Calculated properties

compound  system  functional  remark  XPS chemical shift ΔE_b of the In 3d level relative to its mean in the defect-free film [eV]
low-density amorphous InGaZnO₄ (5.53 g/cm³)  In atom (with a share of the trapped electrons; neighbours O at 2.13, 2.17, 2.21 and 2.27 Å; nearest metal In at 2.76 Å; 2.05 Å from the defect) at an O vacancy (charge 0; the missing O was bonded to 4 In; nearest metals In at 2.0 Å, In at 2.1 Å, In at 2.5 Å, In at 2.5 Å and Ga at 3.5 Å)  HSE06 ΔSCF on r²SCAN geometries  not checked against measurements; a learned potential made the glass  -0.07